DFT results

r2SCAN meta-GGA predicts that H₂PdZr₂ in I4/mmm (remark: metallic, and in good metals electrons carry most of the heat) has a PBEsol Wiedemann-Franz electronic thermal conductivity κel at 300 K of 22 W m⁻¹ K⁻¹, a K/μ of 4.79, a longitudinal sound velocity of 4.88 km/s, a shear wave velocity of 1.97 km/s, a mean sound speed of 2.23 km/s, a Debye temperature (ΘD) of 284 K and an amorphous limit of the lattice thermal conductivity of 0.89 W m⁻¹ K⁻¹.
r2SCAN meta-GGA gives Ca₃Ga₂Sn₂ in C2/m a Ga 4s orbital occupancy per atom of 1.2, an occupied Ga 4s band center relative to the Fermi level of -6.96 eV, a Ga 4p orbital occupancy per atom of 2.7, an occupied Ga 4p band center relative to the Fermi level of -2.72 eV, a Sn 5s orbital occupancy per atom of 1.6 and an occupied Sn 5s band center relative to the Fermi level of -7.30 eV.
r2SCAN meta-GGA gives C₅NiRh₂Sr₄ in C2/m an elastic constant C11 of 118 GPa, an elastic constant C12 of 34.7 GPa, an elastic constant C13 of 85.9 GPa, an elastic constant C22 of 130 GPa, an elastic constant C23 of 40.3 GPa and an elastic constant C33 of 106 GPa.
r2SCAN+U gives CoCu₃F₁₂K₂ in P1̄ a convex hull distance ΔE_hull of 7 meV/atom and a density ρ of 3.69 g/cm3.